## rhombohedral MgGeN2 in R-3m, #166
r²SCAN results
remark: doubtful
formation enthalpy: -0.54 eV/atom

## B2 AlRu in Pm-3m, #221
GGA-PBE results
formation enthalpy: -0.64 eV/atom
measured: formation enthalpy -120 kJ/mol, or -0.64 eV/atom

## tetragonal WTiN in I4_1md, #109
PW91 results
remark: doubtful: it includes the strain energy of another functional's geometry
formation enthalpy: -0.78 eV/atom

## cubic Cu2WTa in Fm-3m, #225
GGA-PBEsol results
formation enthalpy: 0.40 eV/atom

## tetragonal SnS in P4_2/mmc, #131
r²SCAN results
formation enthalpy: -0.13 eV/atom
measured: SnS (Pnma): formation enthalpy -100 kJ/mol, or -0.5182 eV/atom (298 K)

## zinc-blende ZnS in F-43m
PBE+D3(BJ) results
formation enthalpy: -0.87 eV/atom
measured: formation enthalpy -49.2 kcal/mol (zinc blende, 298 K)

## NbCo2Al in P4/mmm
MACE-MPA-0 (machine-learned potential) results
formation enthalpy: -0.37 eV/atom

## cubic Ag4Mg4Sb3As in P-43m, #215
GGA-PBEsol results
formation enthalpy: -0.24 eV/atom

## tetragonal Al5MoAgTi in P4/mmm, #123
PET-OMat-S (machine-learned potential) results
formation enthalpy: -0.24 eV/atom

## Ge5C3 in P-43m
r²SCAN results
remark: doubtful: it includes the strain energy of another functional's geometry
formation enthalpy: 0.57 eV/atom

## tetragonal Al3RuPtRh in P4mm, #99
GGA-PBEsol results
formation enthalpy: -0.95 eV/atom

## trigonal InBPSb in P3m1, #156
LDA results
formation enthalpy: 0.13 eV/atom